First-principles data

r²SCAN run on hexagonal LaPt4Pd (#187), Li-on-Pd substitution (Li_Pd), 1 in 6 finished: lattice constant a = 5.394 angstrom, unit-cell edge length c = 4.411 angstrom, doped-site bond distance d_avg, averaged over the 6 nearest neighbours = 2.673 angstrom, relative change in volume per atom = -0.268 %
r²SCAN run on tetragonal PbTiO3 (P4mm), Ru substituting for Ti, 1 in 8 finished: lattice constant a = 3.895 angstrom, unit-cell edge length c = 4.253 angstrom, doped-site bond distance d_avg, averaged over the 5 nearest neighbours = 1.975 angstrom, relative change in volume per atom = -2.553 %